| crystal | case | theory | remark | NQCC C_Q for ²H [MHz] | electric field gradient asymmetry parameter |
|---|---|---|---|---|---|
| amorphous InGaZnO4 of low density (5.53 g/cm³) | H atom (neighbours Ga at 1.69 Å (which has 4 O), In at 1.99 Å (5 O); nearest O at 2.45 and 2.51 Å) at an O vacancy holding one H (charge -1; as H on metal; the missing O was bonded to 3 In and 1 Ga; nearest metals Ga at 2.0 Å, In at 2.2 Å, In at 2.3 Å, In at 2.7 Å and In at 3.0 Å) | r2SCAN | such values missed their lab check, which had only other elements; a learned potential made the glass; metals trap two of the electrons, and in HSE06 such forms are almost never as stable as charge +1 | 0.042 | 0.74 |